First-principles data

Task: estimate the r²SCAN result for the (010) surface of TiSi (Cmmm) (10.3 Å film).
Answer: surface formation energy 1.21 J/m2

Q: What does PET-OMat-S (machine-learned potential) give for a (100) slab of GaHf₂Si (Pmn2₁) (t_film = 7.4 Å)?
A: The surface formation energy is 1.91 J/m2.

Q: What does r²SCAN+D3(BJ) give for a (100) slab of BCT-OZn (t_film = 11.0 Å)?
A: The surface formation energy is 0.94 J/m2.

Q: What does GGA-PBE give for the (11-20) surface of NbVN2 (P3m1) (6.1 Å film) (remark: doubtful: it includes the strain energy of another functional's geometry)?
A: The surface formation energy is 1.47 J/m2.

Task: estimate the DFT-LDA result for a (001) slab of CoGeRuSi (P2₁) (t_film = 14.1 Å) (remark: doubtful: it includes the strain energy of another functional's geometry).
Answer: surface formation energy 2.33 J/m2

Task: estimate the GGA-PBE result for a (001) slab of MoP₄ (C2/c) (t_film = 8.1 Å) (remark: doubtful: it includes the strain energy of another functional's geometry).
Answer: surface formation energy 0.97 J/m2

Task: estimate the GGA-PBEsol result for the (010) surface of InGa2P3 (Imm2) (11.8 Å film).
Answer: surface formation energy 0.83 J/m2

Task: estimate the GGA-PBE result for a (100) slab of HfN₄Ti₂Zr (I4/mmm) (t_film = 6.6 Å) (remark: doubtful: it includes the strain energy of another functional's geometry).
Answer: surface formation energy 1.29 J/m2